Relaxed structures from a DFT study of interstitial H at the Ga core of the Lomer edge dislocation in GaAs (F-43m)

They can include metastable forms and reference structures, such as a clean host or a free molecule. Learned potentials proposed many of the starting structures, and made any amorphous part.

The defect in the dipole's cell (As280Ga280H, charge +3), relaxed in r2SCAN:
561
Lattice="19.9079 -20.1493 -2.0116 19.9108 20.1493 1.9971 0 0 16.0337" pbc="T T T"
Ga 19.943 -18.001 -0.006
As 22.037 -16.556 -0.007
As 18.069 -16.508 -0.007
Ga 24.437 -12.276 -0.008
Ga 20.445 -12.249 -0.007
Ga 16.552 -12.148 -0.005
Ga 12.634 -11.985 -0.005
As 26.512 -10.875 -0.01
As 18.535 -10.755 -0.006
As 22.457 -10.811 -0.009
As 10.615 -10.681 -0.002
As 14.642 -10.686 -0.003
Ga 8.613 -6.711 0
Ga 12.617 -6.71 -0.002
Ga 16.526 -6.582 -0.003
Ga 20.389 -6.486 -0.007
Ga 24.389 -6.468 -0.01
Ga 28.472 -6.371 -0.011
Ga 32.579 -6.372 -0.012
As 10.615 -5.41 0.006
As 6.715 -5.248 0.015
As 14.514 -5.247 0.013
As 18.371 -5.046 -0.002
As 22.328 -5.029 -0.007
As 26.362 -4.972 -0.01
As 34.689 -4.973 -0.012
As 30.525 -4.85 -0.011
Ga 9.042 -1.304 0.047
Ga 12.19 -1.305 0.048
Ga 5.456 -0.823 0.01
Ga 15.774 -0.822 0.005
Ga 1.502 -0.746 0.001
H 10.616 -0.686 -0.016
Ga 19.729 -0.746 -0.005
Ga 23.744 -0.699 -0.009
Ga 37.306 -0.699 -0.014
Ga 27.827 -0.62 -0.01
Ga 33.225 -0.62 -0.012
As 19.546 -19.4 1.997
Ga 18.292 -15.096 1.998
Ga 22.257 -15.133 1.997
As 20.327 -13.669 1.997
As 24.345 -13.729 1.995
As 16.477 -13.519 2
Ga 18.542 -9.366 1.999
Ga 22.465 -9.368 1.996
Ga 26.505 -9.384 1.994
Ga 30.525 -9.387 1.993
Ga 10.615 -9.345 2.002
Ga 14.637 -9.345 2.001
As 8.602 -8.032 2.008
As 12.627 -8.031 2.007
As 16.584 -7.94 2.003
As 20.479 -7.904 1.998
As 24.469 -7.926 1.995
As 28.513 -7.867 1.993
Ga 10.615 -4.073 1.995
Ga 6.804 -3.875 2.01
Ga 14.427 -3.874 2.008
Ga 18.189 -3.635 2.001
Ga 22.148 -3.6 1.997
Ga 26.23 -3.518 1.994
Ga 34.821 -3.519 1.992
Ga 30.526 -3.358 1.993
As 5.097 -2.216 2.012
As 16.133 -2.215 2.008
As 20.063 -2.148 1.999
As 24.067 -2.116 1.996
As 36.983 -2.116 1.991
As 28.228 -2.021 1.994
As 32.823 -2.021 1.992
Ga 8.186 1.951 2.037
Ga 13.046 1.951 2.034
Ga 4.044 2.111 2.011
Ga 17.187 2.112 2.005
Ga 21.198 2.148 1.998
Ga 25.132 2.204 1.996
Ga 35.92 2.206 1.99
Ga 28.795 2.683 1.993
Ga 32.26 2.682 1.993
As 10.616 3.128 2.004
As 6.236 3.486 2.005
As 14.995 3.485 2.002
As 19.102 3.593 1.999
As 23.071 3.639 1.997
As 26.771 3.932 1.994
As 34.282 3.935 1.992
As 30.527 4.28 1.993
Ga 8.603 7.741 2.005
Ga 12.631 7.741 2.004
Ga 16.704 7.873 1.999
Ga 20.697 7.899 1.997
Ga 24.589 8 1.996
Ga 28.508 8.163 1.994
As 10.617 9.257 2.001
As 14.629 9.274 2
As 18.685 9.336 1.998
As 22.607 9.393 1.996
As 26.499 9.462 1.997
Ga 24.615 13.566 1.998
Ga 16.753 13.68 1.999
Ga 20.752 13.662 1.998
As 18.813 15.12 1.998
As 22.77 15.102 2.001
As 8.795 -2.555 2.065
As 12.435 -2.556 2.065
Ga 19.945 -18.001 4
As 22.04 -16.559 4
As 18.071 -16.51 4.001
Ga 24.437 -12.275 3.999
Ga 20.445 -12.249 4.001
Ga 16.55 -12.146 4.003
Ga 12.634 -11.984 4.004
As 26.512 -10.875 3.998
As 18.534 -10.755 4.003
As 22.457 -10.811 4
As 10.615 -10.681 4.006
As 14.64 -10.683 4.005
Ga 8.624 -6.685 4.006
Ga 12.607 -6.684 4.005
Ga 16.513 -6.569 4.004
Ga 20.385 -6.482 4.001
Ga 24.388 -6.467 3.999
Ga 28.472 -6.371 3.998
Ga 32.579 -6.371 3.997
As 10.615 -5.377 4.011
As 6.72 -5.23 4.011
As 14.51 -5.23 4.009
As 18.367 -5.043 4.004
As 22.327 -5.028 4.001
As 26.361 -4.971 3.998
As 34.689 -4.972 3.996
As 30.525 -4.85 3.997
Ga 9.4 -1.191 4.033
Ga 11.831 -1.191 4.033
Ga 5.528 -0.813 4.011
Ga 15.702 -0.813 4.008
Ga 1.523 -0.742 4.008
Ga 19.708 -0.742 4.002
Ga 23.737 -0.698 4
Ga 37.313 -0.698 3.995
Ga 27.825 -0.62 3.998
Ga 33.227 -0.62 3.996
As 7.732 0.543 4.011
As 13.498 0.543 4.009
As 3.664 0.704 4.008
As 17.566 0.704 4.002
As 21.593 0.749 4.001
As 25.628 0.819 4
As 35.424 0.821 3.994
As 29.285 1.346 3.997
As 31.769 1.347 3.997
Ga 10.616 4.668 4.009
Ga 6.404 4.933 4.009
Ga 14.829 4.932 4.006
Ga 18.884 5.016 4.003
Ga 22.85 5.052 4.001
Ga 26.679 5.302 3.999
Ga 34.374 5.304 3.996
Ga 30.527 5.575 3.997
As 8.581 6.23 4.005
As 12.651 6.229 4.004
As 16.795 6.42 4.003
As 20.814 6.479 4.002
As 24.664 6.628 4
As 28.516 6.834 3.999
As 32.536 6.836 3.997
Ga 14.637 10.764 4.004
Ga 18.677 10.78 4.003
Ga 22.6 10.782 4.001
Ga 26.504 10.803 4.001
As 16.674 12.222 4.003
As 20.663 12.245 4.003
As 24.557 12.209 4.004
As 12.629 12.282 4.004
Ga 18.994 16.549 4.003
Ga 22.953 16.513 4.004
As 21.078 18.001 4.003
As 19.547 -19.4 6.005
Ga 18.293 -15.096 6.005
Ga 22.258 -15.135 6.003
As 20.329 -13.671 6.005
As 24.346 -13.731 6.003
As 16.478 -13.52 6.006
Ga 18.54 -9.364 6.006
Ga 22.465 -9.367 6.003
Ga 26.506 -9.385 6.002
Ga 30.525 -9.387 6
Ga 10.615 -9.341 6.007
Ga 14.634 -9.34 6.007
As 8.604 -8.026 6.007
As 12.626 -8.025 6.006
As 16.582 -7.938 6.005
As 20.478 -7.903 6.004
As 24.469 -7.926 6.003
As 28.513 -7.867 6.002
Ga 10.615 -4.026 6.004
Ga 6.825 -3.856 6.006
Ga 14.406 -3.856 6.004
Ga 18.183 -3.629 6.004
Ga 22.145 -3.598 6.004
Ga 26.229 -3.518 6.002
Ga 34.822 -3.519 6
Ga 30.526 -3.357 6.001
As 8.787 -2.516 6.003
As 12.443 -2.517 6.003
As 5.104 -2.213 6.008
As 16.127 -2.212 6.004
As 20.06 -2.147 6.005
As 24.065 -2.115 6.004
As 36.984 -2.116 5.999
As 28.227 -2.021 6.002
As 32.824 -2.021 6
Ga 8.187 1.946 6.001
Ga 13.044 1.946 5.999
Ga 4.049 2.111 6.009
Ga 17.182 2.111 6.003
Ga 21.194 2.148 6.004
Ga 25.131 2.204 6.004
Ga 35.921 2.207 5.998
Ga 28.795 2.682 6.002
Ga 32.26 2.682 6.001
As 10.615 3.127 6.006
As 6.239 3.482 6.008
As 14.992 3.481 6.006
As 19.099 3.59 6.005
As 23.07 3.638 6.005
As 26.771 3.932 6.002
As 34.282 3.934 6
As 30.527 4.279 6.001
Ga 8.602 7.741 6.007
Ga 12.631 7.741 6.006
Ga 16.705 7.873 6.007
Ga 20.697 7.899 6.006
Ga 24.591 8.002 6.004
Ga 28.508 8.164 6.003
As 10.617 9.257 6.008
As 14.629 9.274 6.007
As 18.685 9.336 6.007
As 22.607 9.393 6.005
As 26.501 9.464 6.005
Ga 24.628 13.58 6.005
Ga 16.755 13.681 6.008
Ga 20.757 13.667 6.006
As 18.815 15.121 6.007
As 22.774 15.106 6.007
Ga 19.946 -18.001 8.008
As 22.043 -16.559 8.008
As 18.072 -16.51 8.009
Ga 24.438 -12.276 8.006
Ga 20.445 -12.249 8.008
Ga 16.551 -12.147 8.009
Ga 12.633 -11.984 8.011
As 26.513 -10.876 8.006
As 18.535 -10.755 8.009
As 22.457 -10.812 8.007
As 10.615 -10.679 8.011
As 14.641 -10.685 8.008
Ga 8.626 -6.691 8.01
Ga 12.604 -6.69 8.009
Ga 16.518 -6.575 8.008
Ga 20.386 -6.483 8.007
Ga 24.388 -6.468 8.007
Ga 28.472 -6.371 8.006
Ga 32.579 -6.372 8.005
As 10.615 -5.375 8.001
As 6.72 -5.239 7.997
As 14.511 -5.239 7.995
As 18.368 -5.044 8.005
As 22.327 -5.028 8.007
As 26.361 -4.972 8.006
As 34.69 -4.972 8.004
As 30.525 -4.85 8.005
Ga 9.401 -1.176 7.955
Ga 11.83 -1.177 7.955
Ga 5.526 -0.813 8.002
Ga 15.704 -0.813 7.998
Ga 1.523 -0.742 8.014
Ga 19.708 -0.742 8.007
Ga 23.736 -0.698 8.007
Ga 37.313 -0.698 8.003
Ga 27.825 -0.62 8.006
Ga 33.227 -0.62 8.004
As 7.729 0.547 8
As 13.5 0.547 7.997
As 3.664 0.705 8.013
As 17.566 0.705 8.007
As 21.592 0.749 8.008
As 25.627 0.819 8.008
As 35.425 0.821 8.003
As 29.284 1.346 8.006
As 31.769 1.346 8.005
Ga 10.616 4.677 7.995
Ga 6.406 4.931 8.008
Ga 14.826 4.931 8.005
Ga 18.882 5.014 8.008
Ga 22.849 5.051 8.008
Ga 26.679 5.302 8.007
Ga 34.374 5.304 8.004
Ga 30.527 5.575 8.005
As 8.58 6.233 8.01
As 12.652 6.232 8.009
As 16.793 6.418 8.01
As 20.813 6.477 8.01
As 24.664 6.627 8.007
As 28.516 6.834 8.007
As 32.536 6.835 8.005
Ga 14.636 10.764 8.011
Ga 18.678 10.78 8.011
Ga 22.601 10.784 8.008
Ga 26.507 10.807 8.007
As 16.674 12.222 8.011
As 20.663 12.245 8.009
As 24.559 12.211 8.006
As 12.629 12.281 8.012
Ga 22.959 16.519 8.008
Ga 18.997 16.551 8.01
As 21.082 18.002 8.008
As 8.8 -2.571 9.917
As 12.43 -2.573 9.917
As 19.542 -19.398 10.013
Ga 18.293 -15.096 10.013
Ga 22.259 -15.134 10.011
As 20.329 -13.67 10.012
As 24.348 -13.731 10.011
As 16.478 -13.519 10.014
Ga 18.543 -9.367 10.014
Ga 22.466 -9.369 10.011
Ga 26.506 -9.386 10.01
Ga 30.525 -9.388 10.009
Ga 10.615 -9.346 10.017
Ga 14.64 -9.348 10.012
As 8.6 -8.035 10.009
As 12.63 -8.034 10.007
As 16.584 -7.94 10.012
As 20.479 -7.904 10.012
As 24.469 -7.927 10.011
As 28.513 -7.868 10.01
Ga 10.615 -4.104 10.037
Ga 6.785 -3.897 10.003
Ga 14.446 -3.897 10.001
Ga 18.193 -3.642 10.009
Ga 22.148 -3.601 10.012
Ga 26.229 -3.518 10.011
Ga 34.822 -3.519 10.008
Ga 30.526 -3.358 10.009
As 5.098 -2.219 10.002
As 16.132 -2.218 9.998
As 20.061 -2.148 10.011
As 24.066 -2.116 10.012
As 36.984 -2.116 10.007
As 28.228 -2.021 10.011
As 32.824 -2.021 10.008
Ga 8.208 1.962 9.96
Ga 13.022 1.962 9.957
Ga 4.055 2.112 10.008
Ga 17.176 2.112 10.003
Ga 21.193 2.148 10.011
Ga 25.13 2.204 10.012
Ga 35.921 2.206 10.007
Ga 28.794 2.682 10.01
Ga 32.26 2.682 10.009
As 10.615 3.147 10.005
As 6.248 3.485 10.015
As 14.983 3.484 10.013
As 19.096 3.59 10.013
As 23.068 3.638 10.013
As 26.77 3.931 10.011
As 34.282 3.934 10.009
As 30.527 4.279 10.01
Ga 8.604 7.74 10.014
Ga 12.629 7.74 10.013
Ga 16.704 7.872 10.014
Ga 20.697 7.899 10.013
Ga 24.59 8.001 10.01
Ga 28.509 8.164 10.01
As 10.617 9.257 10.016
As 14.628 9.273 10.015
As 18.684 9.336 10.014
As 22.607 9.393 10.011
As 26.499 9.463 10.008
Ga 24.624 13.574 10.009
Ga 16.754 13.68 10.015
Ga 20.756 13.665 10.012
As 18.815 15.121 10.013
As 22.774 15.104 10.008
Ga 19.944 -18.001 12.018
As 22.041 -16.556 12.016
As 18.071 -16.508 12.017
Ga 24.438 -12.277 12.016
Ga 20.446 -12.25 12.017
Ga 16.552 -12.148 12.018
Ga 12.635 -11.986 12.02
As 26.513 -10.876 12.015
As 18.536 -10.756 12.018
As 22.458 -10.812 12.015
As 10.615 -10.683 12.02
As 14.642 -10.685 12.018
Ga 8.6 -6.72 12.02
Ga 12.63 -6.719 12.019
Ga 16.526 -6.581 12.018
Ga 20.39 -6.487 12.016
Ga 24.39 -6.469 12.015
Ga 28.472 -6.372 12.014
Ga 32.578 -6.372 12.013
As 10.615 -5.436 12.012
As 6.715 -5.24 12.017
As 14.515 -5.24 12.015
As 18.371 -5.047 12.015
As 22.329 -5.029 12.016
As 26.362 -4.972 12.015
As 34.689 -4.973 12.012
As 30.525 -4.85 12.014
Ga 8.767 -1.445 11.993
Ga 12.463 -1.446 11.992
Ga 5.453 -0.846 12.018
Ga 15.778 -0.846 12.014
Ga 1.51 -0.75 12.023
Ga 19.722 -0.75 12.017
Ga 23.74 -0.7 12.016
Ga 37.31 -0.7 12.011
Ga 27.826 -0.62 12.015
Ga 33.226 -0.62 12.013
As 7.695 0.634 12.018
As 13.535 0.634 12.016
As 3.645 0.72 12.022
As 17.585 0.72 12.017
As 21.597 0.751 12.017
As 25.628 0.819 12.017
As 35.424 0.821 12.011
As 29.285 1.346 12.015
As 31.769 1.347 12.013
Ga 10.616 4.678 12.017
Ga 6.41 4.933 12.019
Ga 14.822 4.933 12.016
Ga 18.882 5.015 12.016
Ga 22.849 5.052 12.016
Ga 26.678 5.302 12.014
Ga 34.374 5.304 12.012
Ga 30.527 5.575 12.014
As 8.582 6.234 12.021
As 12.65 6.233 12.02
As 16.792 6.417 12.019
As 20.812 6.478 12.017
As 24.663 6.628 12.015
As 28.516 6.834 12.014
As 32.537 6.835 12.012
Ga 14.636 10.763 12.02
Ga 18.676 10.779 12.018
Ga 22.599 10.782 12.016
Ga 26.502 10.8 12.012
As 16.673 12.221 12.019
As 20.662 12.244 12.016
As 24.557 12.209 12.013
As 12.629 12.281 12.02
Ga 18.995 16.548 12.018
Ga 22.949 16.507 12.012
As 21.081 18.001 12.015
As 19.534 -19.398 14.022
Ga 18.292 -15.096 14.022
Ga 22.258 -15.135 14.022
As 20.328 -13.67 14.021
As 24.346 -13.73 14.02
As 16.478 -13.519 14.023
Ga 10.615 -9.351 14.024
Ga 14.643 -9.352 14.025
Ga 18.544 -9.368 14.022
Ga 22.466 -9.369 14.02
Ga 26.506 -9.385 14.02
Ga 30.525 -9.387 14.019
As 8.598 -8.04 14.029
As 12.631 -8.039 14.027
As 16.585 -7.94 14.024
As 20.48 -7.904 14.022
As 24.469 -7.927 14.02
As 28.513 -7.868 14.019
Ga 10.615 -4.15 14.011
Ga 6.761 -3.916 14.039
Ga 14.469 -3.916 14.036
Ga 18.201 -3.648 14.024
Ga 22.151 -3.603 14.021
Ga 26.23 -3.519 14.019
Ga 34.82 -3.52 14.017
Ga 30.526 -3.359 14.018
As 5.09 -2.222 14.035
As 16.14 -2.222 14.031
As 20.065 -2.15 14.023
As 24.068 -2.116 14.021
As 36.982 -2.117 14.015
As 28.228 -2.021 14.019
As 32.823 -2.021 14.017
Ga 4.05 2.112 14.034
Ga 17.181 2.112 14.028
Ga 21.196 2.147 14.022
Ga 25.132 2.204 14.021
Ga 35.92 2.206 14.015
Ga 28.795 2.683 14.019
Ga 32.26 2.682 14.018
As 10.615 3.147 14.037
As 6.245 3.489 14.027
As 14.985 3.488 14.025
As 19.098 3.592 14.021
As 23.07 3.639 14.021
As 26.771 3.932 14.019
As 34.282 3.935 14.017
As 30.527 4.28 14.018
Ga 8.604 7.741 14.028
Ga 12.629 7.741 14.027
Ga 16.703 7.871 14.023
Ga 20.696 7.898 14.021
Ga 24.589 8 14.019
Ga 28.507 8.162 14.018
As 10.617 9.258 14.026
As 14.628 9.273 14.024
As 18.684 9.335 14.023
As 22.606 9.392 14.02
As 26.499 9.462 14.018
Ga 24.616 13.567 14.018
Ga 16.753 13.679 14.024
Ga 20.752 13.661 14.021
As 18.813 15.12 14.022
As 22.77 15.102 14.018
As 8.803 -2.613 14.062
As 12.427 -2.613 14.062
Ga 8.206 1.967 14.06
Ga 13.025 1.966 14.057
As 7.636 0.601 16.045
As 13.594 0.601 16.042
As 3.627 0.717 16.035
As 17.603 0.717 16.029
As 21.605 0.751 16.026
As 25.632 0.82 16.025
As 35.42 0.822 16.019
As 29.285 1.347 16.023
As 31.769 1.347 16.022
Ga 10.616 4.679 16.048
Ga 6.407 4.934 16.037
Ga 14.825 4.933 16.034
Ga 18.883 5.014 16.028
Ga 22.849 5.051 16.026
Ga 26.679 5.302 16.024
Ga 34.374 5.304 16.021
Ga 30.527 5.576 16.022
As 8.581 6.234 16.034
As 12.651 6.233 16.032
As 16.794 6.418 16.028
As 20.813 6.478 16.026
As 24.664 6.628 16.024
As 28.516 6.834 16.023
As 32.537 6.836 16.022
Ga 14.636 10.763 16.029
Ga 18.676 10.779 16.027
Ga 22.598 10.781 16.025
Ga 26.499 10.796 16.025
As 16.673 12.221 16.028
As 20.662 12.244 16.026
As 24.556 12.208 16.025
As 12.629 12.281 16.029
Ga 18.991 16.546 16.027
Ga 22.941 16.5 16.027
As 21.076 17.999 16.026
